First-principles data

## hexagonal ordered Zr0.75Ti0.25B2 in P6/mmm
DFT (r2SCAN) results
net magnetic moment μ: 0.00 μB/atom

## monoclinic nickel iridium sulfide Ni2Ir2S5 in P2/c
r2SCAN+rVV10 results
net magnetic moment μ: 0.00 μB/atom

## Bi2CuCoO6 in Cm
r2SCAN+U+rVV10 results
net magnetic moment μ: 0.00 μB/atom

## tetragonal barium tantalum technetium oxide Ba3Ta4TcO15 in P4/mbm
hybrid DFT (HSE06) results
remark: the magnetic order is undecided
net magnetic moment μ: 0.00 μB/atom

## monoclinic tantalum tungsten oxide Ta2WO7 in P21/c
r2SCAN+rVV10 results
net magnetic moment μ: 0.00 μB/atom

## tetragonal intermetallic IrBeAl in I4mm
DFT (r2SCAN) results
net magnetic moment μ: 0.00 μB/atom

## MnPd2Zn3 in P4/mmm
DFT (r2SCAN) results
net magnetic moment μ: 0.00 μB/atom

## trigonal magnesium zinc oxide Mg2ZnO3 in P-3m1
DFT (r2SCAN) results
net magnetic moment μ: 0.00 μB/atom

## orthorhombic AgNiPS4 in Pnma
r2SCAN+rVV10 results
net magnetic moment μ: 0.00 μB/atom

## rhombohedral hafnium tin telluride HfSnTe3 in R-3
DFT (r2SCAN) results
net magnetic moment μ: 0.00 μB/atom

## Mn3SiSe5 in Pmn21
r2SCAN+rVV10 results
net magnetic moment μ: 0.00 μB/atom

## GaTiN in Pmmn
DFT (r2SCAN) results
net magnetic moment μ: 0.00 μB/atom